Computed values

formula & space group & case & functional & remark & result \\
\hline
the gas-phase dissociative ionization e⁻ + TeBr(NH2) → Te(NH2)⁺ + Br + 2 e⁻ & - & - & B2GP-PLYP-D3(BJ)//ωB97X-D3(BJ) & not checked against measurements; a ground state's spin is unsure & thermochemical threshold at 0 K 10.33 eV \\
gaseous ScF3⁺ & - & doublet, cation of: scandium trifluoride & ωB97X-D3(BJ) & - & harmonic vibrational frequency of mode 1 of 6 (ascending order) 112 1/cm; harmonic vibrational frequency of mode 2 of 6 (ascending order) 130 1/cm; harmonic vibrational frequency of mode 3 of 6 (ascending order) 322 1/cm; harmonic vibrational frequency of mode 4 of 6 (ascending order) 372 1/cm; harmonic vibrational frequency of mode 5 of 6 (ascending order) 635 1/cm; harmonic vibrational frequency of mode 6 of 6 (ascending order) 818 1/cm \\
lone Ir ad-atom on W(110) & - & - & transition-state theory on r²SCAN+rVV10 & this method missed its lab check on barriers & k$_{hop}$ per path along the easiest direction (T = 25 °C) 0.00023 s⁻¹; k$_{hop}$ per path along the easiest direction (T = 100 °C) 0.33 s⁻¹; k$_{hop}$ per path along the easiest direction (T = 250 °C) 1200 s⁻¹; k$_{hop}$ per path along the easiest direction (T = 400 °C) 120000 s⁻¹ \\
lone Ru ad-atom on Ag(111) & - & - & transition-state theory on PBEsol with r²SCAN+rVV10's prefactor & the same calculation in r2SCAN+rVV10 missed its lab check on barriers; only a scale, as the barrier is under 3 kT & k$_{hop}$ per path along the easiest direction (T = 25 °C) 4.4e+11 s⁻¹; k$_{hop}$ per path along the easiest direction (T = 100 °C) 5.8e+11 s⁻¹; k$_{hop}$ per path along the easiest direction (T = 250 °C) 7.8e+11 s⁻¹; k$_{hop}$ per path along the easiest direction (T = 400 °C) 9.2e+11 s⁻¹ \\
MnP-type nickel monosilicide & No. 62 & molybdenum replacing nickel (Mo$_{Ni}$) & RPBE & not checked against measurements & relaxation volume 8.6 Å^3; formation energy sensitivity to equibiaxial tensile strain in the (001) plane, ∂E$_{form}$/∂ε -30 meV/%; strain coefficient of the formation energy for uniaxial stress along [100], tension positive -68 meV/% \\
the gas-phase ion-pair formation e⁻ + MnOBr → MnO⁺ + Br⁻ + e⁻ & - & - & CCSD(T)//ωB97X-D3(BJ) & not checked against measurements & thermochemical threshold at 0 K 8.51 eV \\
ordered Ge$_{0.25}$Si$_{0.75}$ & P$\bar{4}$m2 & substitutional erbium on the germanium site, alloy with ordered site occupancies & DD-RSH-CAM & may be too deep; a charge may not be stable; this method missed its lab check; 4f levels left out & ε(0/-) − E$_{v}$ 0.30 eV; E$_{c}$ − ε(0/-) 0.60 eV \\
gas-phase dissociative ionization e⁻ + SiMe(OH)2 → SiMe(OH)⁺ + OH + 2 e⁻ & - & - & PBE0-D3(BJ)//ωB97X-D3(BJ) & not checked against measurements & thermochemical threshold at 0 K 11.97 eV \\